Simulation summary

compound	space group	system	method	remark	result
BMg(11-20) surface	#166	6.2 Å thin film	PBEsol	-	work function φ 4.1 eV
SrCo3Ge2	P6/mmm	Ir substituting for Co, 1 in 18	r2SCAN	-	cell length a 5.484 angstrom; cell length c 3.542 angstrom; doped-site bond distance d<sub>avg</sub>, averaged over the 4 nearest neighbours 2.468 angstrom; ΔV<sub>atom</sub>/V<sub>atom</sub> 0.943 %
CdMgS<sub>3</sub>Zn(100) surface	#44	7.9 Å thin film	LDA	-	ionization energy 6.3 eV
As<sub>5</sub>Ga<sub>4</sub>In<sub>3</sub>P<sub>2</sub>	#8	-	r2SCAN	-	average electron effective mass 0.05 m₀
O<sub>3</sub>PbRb<sub>2</sub>(100) surface	#62	9.1 Å thin film	PBEsol	-	ionization energy 4.1 eV
KNaS	#129	neutral potassium antisite on the sodium site, 24 atoms per supercell	r2SCAN	-	mean radial displacement of the defect's first coordination shell (positive outward) 0.136 angstrom; maximum host-atom displacement Δr<sub>max</sub> 0.136 angstrom
Si<sub>3</sub>Y	#139	-	LDA	-	D(E) averaged from about 0.4 eV below to about 0.4 eV above E<sub>F</sub> 0.373 states/eV per atom
Ca<sub>2</sub>Co<sub>4</sub>Ga<sub>5</sub>Ge	#1	distant pair	r2SCAN	-	minimum distance between the two germanium atoms 4.092 angstrom
Ge<sub>13</sub>Sn	#44	neutral germanium-site vacancy (site 1 of 7), Ge-rich case, periodic cell with 28 atoms	r2SCAN	-	energy of formation 2.0 eV
CuMnZr<sub>2</sub>	#123	-	PBEsol	-	elastic tensor component C<sub>13</sub> 117.1 GPa; elastic tensor component C<sub>33</sub> 177.6 GPa; elastic tensor component C<sub>44</sub> 24.59 GPa; Poisson's ratio from the Hill-averaged bulk and shear moduli 0.391; longitudinal sound velocity v<sub>l</sub> (polycrystalline) 4.963 km/s; transverse sound velocity v<sub>t</sub> of the polycrystalline aggregate 2.096 km/s
KO<sub>6</sub>Pb<sub>2</sub>Ru(010) surface	#14	9.4 Å thin film	HSEsol	doubtful	work function φ 5.5 eV
Ti4SiC2As	P-6m2	-	SevenNet-l3i5 (machine-learned potential)	-	lowest ω<sub>opt</sub>(Γ) (< 0 if imaginary) 86.66 cm⁻¹